compound; space group; case; functional; remark; result
gaseous GeH(CF3); -; name: hydrido(trifluoromethyl)germanium; r2SCAN-D4//ωB97X-D3(BJ); not checked against measurements; "vertical IP 9.79 eV; adiabatic ionisation energy 9.25 eV; vertical electron affinity (VEA) 1.76 eV; adiabatic EA 1.90 eV; VDE of the anion 1.96 eV"
H_i in a-In-W-O (In:W = 5:1); -; total charge -1, r(H–In)₁ = 1.83 Å, r(H–In)₂ = 2.26 Å, r(H···O) = 2.69 Å to the nearest O; r2SCAN meta-GGA; "a learned potential made the glass; this method's wavenumbers just missed their lab check"; "highest harmonic wavenumber of H 1406 cm-1; QB(H) -0.44 e"
a free-standing (-101) film of 8 cation layers cut from monoclinic (P21/c) ZrO2; -; with 1 H2O taken up on each face per 35 Å² cell; r2SCAN+rVV10; "not checked against measurements; sensitive to the arrangement of H"; "absolute difference in E_vac between the top and bottom surfaces 0.00 eV; ΔIP vs. bare film (bulk VBM reference, mean of both surfaces) 0.32 eV"
O vacancy that has trapped two H in amorphous In–Zn oxide of composition In:Zn = 2:1; -; averaged across sites, EF at the CBM, relative to half the O2 and half the H2 energies; r2SCAN meta-GGA; "a learned potential made the glass; not checked against measurements"; "formation energy at charge +2 1.21 eV; formation energy at charge 0 3.58 eV"
hexagonal ruthenium (Ru); No. 194; T2-type planar fault (I3) lying on (0001); RPBE on r2SCAN geometries; not checked against measurements; fault energy per unit area 720 mJ/m²
t-phase ZrO2 (P42/nmc) with 3.12% Ca (cation-site basis) and 1.56% compensating O vacancies (O-site basis); -; film constrained in plane to the (001) net of the polar phase, biaxially strained by +1%, own lowest-energy orientation, alloy modeled by one Zr31CaO63 SQS; HSE06 on r2SCAN+rVV10 geometries; not checked against measurements; calculated electronic band gap (counting any defect levels) 5.42 eV
intermediate in the gas-phase protonolysis reaction TaI5 + N2H4 → Ta(NH2NH)I4 + HI; -; singlet electronic state, H still bonded to N and Ta newly bonded to N, no other reacting bonds present; ωB97X-D3(BJ); -; "d(H–I) for the bond formed by the reaction 2.36 Å; Mayer bond order for the hydrogen–iodine bond established in the course of the reaction 0.27"
a-HfO2 slab with 6.7 surface OH per nm²; -; "reaction O-H* + HfCp2Me2 → O-Hf(C5H5)Me2* + CpH (HfCp2Me2 = bis(cyclopentadienyl)dimethylhafnium) at a full inhibitor layer of (dimethylamino)trimethylsilane (bound by SiMe3(NMe2) + H* → SiC3H9* + C2H7N; 2.5 per nm²), less one molecule per cell,, at a gas pressure of 10 Pa, in a 1.19 nm² simulation cell"; transition-state theory on ωB97M-V//r2SCAN+rVV10; "not checked against measurements; from a constrained structure, not a true saddle; one patch of a glass that a learned potential made; with estimated vibrations"; "log10 of net reaction events per site per second at 150 °C, disregarding competing reactions -19.0; log10 of net reaction events per site per second at 250 °C, disregarding competing reactions -15.7; log10 of net reaction events per site per second at 350 °C, disregarding competing reactions -13.6"
a 4-atom Rh cluster on bare GaN(10-10); -; unreacted with the surface; HSE06+D3(BJ)//r2SCAN+rVV10; "the same calculation in r2SCAN+rVV10 missed its lab check; a larger cell may hold a lower, longer shape"; energy of the heaped or upright form less the flat-lying form 0.13 eV
silicon (Si); -; complex formed by a Sn substitutional and the F interstitial (Sn_Si–F_i), charge 0, spin 1/2, about Cs symmetry, nucleus: Si with 3 Si at 2.33 to 2.34 Å and 1 Sn at 2.51 Å, 2.51 Å from the atom with the most spin, mean of 2 alike; r2SCAN on HSE06 geometries; "this charge is never the stable one; probably depends on the cell's size"; Voronoi spin population of the atom 0.039 electrons
a-SiO2 slab with 4.1 surface OH per nm²; -; "reaction Si(nBu)(OH)3 → C4H11O3Si* + H* (by O-H scission, opening one of the surface's Si-O bonds; Si(nBu)(OH)3 = butyltrihydroxysilane), at a gas pressure of 10 Pa, in a 1.45 nm² simulation cell"; transition-state theory on optB88-vdW//r2SCAN+rVV10; "r2SCAN+rVV10 missed its lab check on sticking probabilities; one patch of a glass that a learned potential made; the product can fall back, so it assumes a further step that takes 1 s; the slab has a lower form"; "log10 of net reaction events per site per second at 150 °C, disregarding competing reactions 1.6; log10 of net reaction events per site per second at 250 °C, disregarding competing reactions 0.3; log10 of net reaction events per site per second at 350 °C, disregarding competing reactions -2.3; log10 of net reaction events per site per second at 450 °C, disregarding competing reactions -4.2"
gas-phase reaction Sb(NEtMe)3 + NH3 → Sb(NH2)(NEtMe)2 + HNEtMe; -; -; CCSD(T)//PBE0-D3(BJ); not checked against measurements; heat of reaction at 298 K (ΔH, negative if exothermic) 6.6 kJ mol⁻¹
elementary step Mo(CO)6* → Mo(CO)5* + CO* over the Si termination of hexagonal MoSi2(10-11); -; -; r2SCAN+rVV10//rev-vdW-DF2; the same calculation in rev-vdW-DF2 missed its lab check; "energy barrier for the surface reaction from the adsorbed initial state 0.91 eV; transition-state energy relative to the gas-phase reactant 0.45 eV"
Si2H6 adsorbed on AlN(0001), with NH2 on three in four of the top Al atoms and NH3 on the rest; -; coverage 1.00 per nm², intact; r2SCAN+rVV10; the slab has an unscreened polarization field; "shortest nonbonded Si···H distance between adsorbate Si and surface H 3.11 Å; largest change in silicon-silicon bond length on adsorption 0.010 Å; largest Δr(Si–H) upon adsorption 0.002 Å"
Ti(NMe2)4 adsorbed on bare Co(0001); -; adsorbed without dissociation, 0.68/nm²; rev-vdW-DF2; -; min. d(Ti–Co), adsorbate Ti to surface Co 2.72 Å
interstitial H in amorphous In-Ga-Zn oxide (In:Ga:Zn = 2:1:1); -; 171-atom sample no. 5, Fermi level at the conduction band minimum, against ½H2; HSE06 (relaxed in HSE06); "a learned potential made the glass; not checked against measurements; includes a lasting rearrangement of the glass"; minimum formation energy across sites in the -1 charge state (O–H configuration with two electrons trapped nearby) 0.02 eV